DFT results

LaPdGa6 in No. 123, (1 0 2) face by RPBE => C adsorption energy (RPBE) 3.45 eV, CH3 adsorption energy (RPBE) 0.67 eV, C adsorption energy minus CH3 adsorption energy (RPBE) 2.78 eV
TlO(OH) in No. 31 by r2SCAN => net magnetic moment μ 0.0 Bohr magnetons per atom